Calculated properties

Task: estimate the DD-r2SCAN result for a Ca–N defect pair (Ca$_{\mathrm{Zr}}$–N$_{\mathrm{O}}$) in monoclinic zirconium oxide (P2$_1$/c) (most stable configuration of each charge state) (remark: not checked against measurements).
Answer: charge-state +2 relaxation volume, Fermi level pinned to the valence band edge 14.8 Å3 and trace of the relaxation volume tensor for q = +2, E$_F$ at the CBM 15.4 Å3

Q: What does binary-encounter-Bethe (BEB) theory on Hartree-Fock orbitals with an ωB97M-V threshold give for gaseous Ru(acac)2(CO) (name: bis(acetylacetonato)(carbonyl)ruthenium) (remark: not checked against measurements)?
A: The electron-impact total ionization cross section (TICS) at 8 eV is 0.102 Å².

Q: What does LAK with a full core hole on r2SCAN geometries give for an O atom (neighbours Ga at 1.82 Å (which has 4 O), Ga at 1.89 Å (4 O), Ga at 1.93 Å (4 O)) in glassy Ga$_2$O$_3$ (quenched structure 5, no defects, broadening of 1 eV, energy axis shifted so the ZnO peak matches experiment) (remark: such values missed their lab check; a learned potential made the glass)?
A: The onset energy of the oxygen K-edge NEXAFS spectrum at the 0.25 Mb level is 533.06 eV, the O K-edge XAS centroid (528–548 eV) is 538.86 eV, the O K-edge XANES peak energy (peak 1 of 2) is 534.5 eV and the E$_{peak}$ (O K-edge XAS, 2nd of 2 peaks) is 538.2 eV.

Task: estimate the HSE06+D3(BJ) result for S-on-O substitution near the interface between an amorphous HfO$_2$ overlayer and a WS$_2$ monolayer (2-coordinated site (all Hf) in amorphous HfO$_2$, 0.7 Å away from interface 1) (remark: one site in one model; not converged with the cell's size; this method missed its lab check).
Answer: spacing of the (q/q−1) and (q+1/q) charge transition levels, U_eff = ε(q/q−1) − ε(q+1/q), at q = +1 -0.86 eV

Task: estimate the PBEsol + Landauer transport result for Sc solutes at the coherent Σ3 (112) twin, tilt axis [1-10], in bcc Mo (dopant on Mo site, 8.22 dopant atoms/nm²) (remark: the same calculation in r2SCAN missed its lab check on pure metals' clean boundaries; the solute hardly binds there; the solute's site lies off the boundary plane; the solute changed the boundary's structure; may not be converged).
Answer: RA_doped − RA_clean 0.372 fΩ m², specific resistance (resistance × area) 1.02 fΩ m², mean electron reflection probability 55.9 % and ballistic Landauer conductance per unit area 0.5475 ×10¹⁵ S/m²

Task: estimate the DFT (r2SCAN) result for GaAlAs$_2$ (space group P-4m2) in which S replaces 3.12% of the As atoms (6.8×10²⁰ cm⁻³) (neutral dopants arranged periodically in an ordered alloy, fixed undoped r2SCAN cell, without spin-orbit interaction) (remark: not checked against measurements).
Answer: shift of the valence band maximum on doping, referenced to the host atomic cores -0.073 eV, Bloch character retained by the valence band edge 97 %, S character at the top of the valence band 1.1 %, shift of the conduction band minimum on doping, referenced to the host atomic cores -0.080 eV, band-unfolding weight of the CBM state 96 % and sulfur character of the conduction band edge 2.1 %

Task: estimate the r2SCAN+rVV10 result for a bilayer of boron phosphide on WSSe (Se-W-S from the bottom) with its upper layer shifted 5/6 of the cell's long diagonal from AbA Ac stacking (sites lettered from the bottom, anions in capitals, strained to a common lattice, AbA Ba is at 1/3) (remark: not checked against measurements).
Answer: relative stacking energy (reference: AbA Ba) 6.84 meV per unit cell, interlayer spacing d (between the facing atomic planes) 3.601 angstrom and electrostatic potential difference (vacuum above minus vacuum below) -604.9 mV

Q: What does HSE06 ΔSCF on r2SCAN+rVV10 geometries give for an N atom (in C2H6N; bonded to 2 C, and to P of the surface) of reacted Sn(NMe2)4 (split into C6H18N3Sn (on In) and C2H6N (on P)) on pristine InP(110) (adsorption density 0.68 nm⁻²) (remark: its lab check passed, but had no case like this; other products may be lower)?
A: The E$_B$(N 1s) (adsorbate-free surface E$_{vac}$ = 0, calibrated to one experimental line) is 403.73 eV.

Task: estimate the rev-vdW-DF2 result for CHNH* dissociation to HCN* + H* at the (111) surface of platinum.
Answer: N-H bond length in the transition state (breaking bond) 1.45 angstrom, magnitude of the imaginary vibrational wavenumber at the saddle point, slab kept rigid 1174 cm^-1, net Bader charge on the adsorbate in the activated complex -0.14 e and ZPE correction to the forward barrier -0.23 eV

Q: What does DD-PBE0 on HSE06 geometries give for a N–Y defect pair (N$_{\mathrm{O}}$–Y$_{\mathrm{Hf}}$) in hafnium orthosilicate (I4$_1$/amd) (charge 0, spin 1, about Cs symmetry, nucleus: O with 1 Si at 1.58 Å, 1 Hf at 2.13 Å and 1 Y at 2.38 Å, 2.61 Å from the atom with the most spin)?
A: The isotropic ¹⁷O HFCC is -2.95 MHz, the ¹⁷O anisotropic hfi parameter (A∥ − a)/2 is -2.66 MHz, the electric quadrupole interaction constant eQV_zz/h of O-17 is -3.16 MHz and the site spin magnetisation (Voronoi-cell integration) is 0.040 electrons.

Q: What does ωB97M-V/C-PCM//B3LYP-D4 give for the aqueous oxidation of the Ge-Si bond of GeH3-SiH3 (a cluster model of SiGe) by H2O2 with HF (3 further explicit waters, etchant at 1 mol/L, its parts already together, multistep oxidation) (remark: this method missed its lab check)?
A: The Gibbs free energy of the reactant complex relative to the separated reactants at 25 °C is 33.5 kJ mol⁻¹, the ΔG(INT) vs. separated reactants (bond intact, 25 °C) is 119.7 kJ mol⁻¹, the Gibbs energy of the second transition state relative to the separated reactants (Ge-O forms, Ge-Si breaks, O-O breaks and 2 H transfers, 25 °C) is 138.4 kJ/mol and the Gibbs free energy change from the separated reactants to the product complex at 25 °C is -403.0 kJ mol⁻¹.

Q: What does HSE06 on r2SCAN geometries give for a Ga atom (bonded to 5 O; 3.93 Å from the defect) at an O vacancy holding one H (charge +1; as H on metal; the missing O was bonded to 2 In and 2 Ga; nearest metals Ga at 1.8 Å, Ga at 2.1 Å, In at 2.5 Å, In at 2.6 Å and In at 3.6 Å) in amorphous In-Ga-Zn-O (In:Ga:Zn = 3:2:1) (remark: such values missed their lab check; a learned potential made the glass)?
A: The ⁷¹Ga quadrupole coupling C_Q (eQV_zz/h) is -6.8 MHz.

Task: estimate the DFT (r2SCAN) result for amorphous In-Ga-Zn-O (In:Ga:Zn = 2:1:3) (pristine structure) (remark: such values missed their lab check, which had only other elements; a learned potential made the glass).
Answer: ensemble average of the mean ¹¹⁵In C_Q magnitude over 7 quenched structures 201 MHz, mean absolute ¹¹⁵In quadrupolar coupling constant C_Q (minimum of 7 quenched samples) 181 MHz, highest per-sample mean magnitude of the ¹¹⁵In nuclear quadrupole coupling constant C_Q across 7 quenched samples 226 MHz and 1σ scatter of the mean absolute C_Q = e²qQ/h of ¹¹⁵In over 7 quenched samples 15 MHz

Q: What does DFT (r2SCAN) give for B on Si's site next to a vacancy of Si in zinc-blende SiGe (F-43m) (an ordered alloy, net spin 1 μB at charge 0 and 2 μB at charge -1) (remark: the spin is unsure; such energies were too low in their lab check)?
A: The vertical emission energy for radiative electron capture at charge state 0 is 0.48 eV, the vertical absorption energy for exciting an electron from the defect at charge -1 to the conduction band is 0.57 eV, the E$_{em}$ for hole capture at q = -1 (vertical, if radiative) is 0.20 eV and the vertical valence-band-to-defect transition energy, initial charge 0 is 0.30 eV.

Task: estimate the DD-PBE0 on HSE06 geometries result for a Ru substitutional on Ti (Ru$_{\mathrm{Ti}}$) in rutile titania (charge -1, spin 1/2, about D2h symmetry, nucleus: O with 2 Ti at 1.86 to 1.94 Å and 1 Ru at 2.05 Å, 2.05 Å from the atom with the most spin, mean of 4 alike).
Answer: isotropic ¹⁷O HFCC -0.48 MHz, ¹⁷O anisotropic hfi parameter (A∥ − a)/2 -2.89 MHz, electric quadrupole interaction constant eQV_zz/h of O-17 -3.48 MHz and site spin magnetisation (Voronoi-cell integration) 0.015 electrons

Q: What does r2SCAN+rVV10 give for the band of the umbrella of CH3 bonded to C (mixed with the wag of CH2 bonded to C and N; 4 modes per cell) at the reacting site after the step N-H* + Hf(NEtMe)4 → N-Hf(NEtMe)3* + HNEtMe on AlN(10-10), with one NH2 on each top Al and one H on each top N (0.9 nm² cell) (remark: not checked against measurements; noisy force constants; the product may have lower forms)?
A: The I$_{IR}$ per cell (E ⊥ surface) is 1.1 km/mol.

Task: estimate the RPBE on rescaled r2SCAN geometries result for a free-standing 1.13 nm thick (10-10) film of VSi2 (P6222) (17 atomic layers, both faces Si-terminated and cut 0.64 Å above the next Si layer, 300 K, current along [1-210]) (remark: not checked against measurements; functionals differ widely on its moments).
Answer: ballistic-limit G/W (chemical potential shift Δμ = -0.2 eV) 4.58 G₀/nm, ballistic-limit G/W (chemical potential shift Δμ = -0.1 eV) 4.27 G₀/nm, ballistic-limit G/W (chemical potential shift Δμ = +0.1 eV) 4.40 G₀/nm and ballistic-limit G/W (chemical potential shift Δμ = +0.2 eV) 4.72 G₀/nm

Task: estimate the DFT (PBEsol) result for the band of the bend of OH bonded to Si (the higher in wavenumber of 2 such; one mode per cell) at the reacting site after the step O-H* + HfCp2Cl2 → O-Hf(C5H5)2Cl* + HCl on α-cristobalite SiO2(101) with 4.9 single silanols per nm² (1.6 nm² cell) (remark: such values missed their lab check in r2SCAN+rVV10; the product may have lower forms).
Answer: ν̃_harm 1008 cm^-1

Task: estimate the RPBE-D3//r2SCAN+rVV10 result for SiMe3Cl adsorbed on GaN(10-10), with one F on each top Ga and one H on each top N (intact molecule, surface coverage 1.01 nm^-2) (remark: not checked against measurements; at best metastable, as a reacted form is lower in r2SCAN+rVV10).
Answer: adsorption energy, defined as E(adsorbate/surface) − E(surface) − E(free adsorbate) -0.61 eV

Task: estimate the harmonic transition-state theory on RPBE//rev-vdW-DF2 result for the reaction between surface-bound TiCl$_4$ and Si that leaves TiCl$_3$ and SiCl adsorbed on a Ti$_5$Si$_3$(0001) surface terminated by both silicon and titanium (remark: the program warned about an electronic state; only an estimate, as no saddle converged).
Answer: log10 of the forward rate coefficient in s⁻¹ per surface site at 200 °C, for unit coverages of the reactants 5.5, log10 of the forward rate coefficient in s⁻¹ per surface site at 300 °C, for unit coverages of the reactants 6.8, log10 of the forward rate coefficient in s⁻¹ per surface site at 400 °C, for unit coverages of the reactants 7.7 and base-10 logarithm of the per-site reverse rate constant in s⁻¹ at 300 °C and unit coverages 0.0

Task: estimate the r2SCAN molecular dynamics result for one impact of a neutral 15 eV Ar atom on initially bare Si(100), with buckled dimers (p(2×2)), after adding 10.2 Cl per nm² (incident along the normal, aimed at a point 0.1 Å from the middle of the widest gap between the top atoms, on a line that passes 0.29 Å from Cl 1.1 Å below the top and 0.60 Å from Si 3.0 Å below the top, slab at 0 K, depths below the host's highest atom, negative above it) (remark: one trajectory, not a mean).
Answer: change in potential energy ΔU at t = 1.3 fs -0.01 eV, change in potential energy ΔU at t = 8.9 fs 0.07 eV, change in potential energy ΔU at t = 16.7 fs 1.06 eV, change in potential energy ΔU at t = 25.2 fs 6.14 eV, change in potential energy ΔU at t = 29.7 fs 8.17 eV and change in potential energy ΔU at t = 53.5 fs 2.90 eV

Q: What does PBEsol ΔSCF on r2SCAN+rVV10 geometries give for a C atom (in C5HF6O2; bonded to H and 2 C) of reacted hexafluoroacetylacetone (enol) (split into C5HF6O2 (on Hf and O) and H (on O)) on bare monoclinic HfO2(001) (coverage 0.95 per nm²) (remark: its lab check passed, but had no case like this; the surface is metastable, as it has a lower form; other products may be lower)?
A: The E$_B$(C 1s) (adsorbate-free surface E$_{vac}$ = 0, calibrated to one experimental line) is 289.61 eV.

Task: estimate the HSE06 ΔSCF on r2SCAN geometries result for an O atom (neighbours In at 2.14 Å (which has 5 O), In at 2.18 Å (6 O), In at 2.18 Å (6 O), In at 2.37 Å (6 O); 3.35 Å from the defect) at an O vacancy (charge +2; the missing O was bonded to 2 In and 1 Zn; nearest metals Zn at 2.1 Å, In at 2.5 Å, In at 2.5 Å, Zn at 2.6 Å and In at 3.4 Å) in amorphous In-Zn mixed oxide with a molar In-to-Zn ratio of 5:1 (remark: not checked against measurements; a learned potential made the glass; without the cell's charged background, about 0.2 eV higher per unit of positive charge).
Answer: core-electron binding energy shift ΔCEBE of O 1s from the O mean in the defect-free film -0.16 eV

Task: estimate the HSE06 + one-dimensional multiphonon theory result for a Cr substitutional on Zn (Cr$_{\mathrm{Zn}}$) in cubic zinc(II) selenide (total magnetization (μB): 3 for q = +1, 4 for q = 0) (remark: from an extrapolated curve; such values missed their lab check badly, and real capture can be far faster).
Answer: hole trapping cross-section at 300 K, direct multiphonon mechanism, trap charge 0 before capture 1.4e-14 cm², hole trapping cross-section at 150 K, direct multiphonon mechanism, trap charge 0 before capture 1.7e-14 cm², hole trapping cross-section at 450 K, direct multiphonon mechanism, trap charge 0 before capture 1.1e-14 cm², direct multiphonon hole capture coefficient at 300 K for the defect in charge state 0 1.7e-07 cm³/s and local Arrhenius activation energy of the cross-section for capturing a hole at charge 0, near 300 K -0.01 eV